DFT results

We ran transition-state theory on r2SCAN+rVV10 on the reaction O-H* + SiPh(OMe)3 → O-SiPh(OMe)2* + MeOH (SiPh(OMe)3 = trimethoxy(phenyl)silane) on a-SiO$_2$ (4.1 OH/nm²) (1.45 nm² cell, gas at 10 Pa) (remark: not checked against measurements; one patch of a glass that a learned potential made; the slab has a lower form) and found that its Arrhenius desorption energy E$_{des}$ of the gaseous product, T = 250 °C is 0.41 eV, its base-10 logarithm of the Arrhenius A factor for release of the gaseous product from the surface, in s⁻¹, at 250 °C is 15.3 and its log10 of the rate coefficient for desorption of the gaseous product in s⁻¹ at 250 °C is 11.4.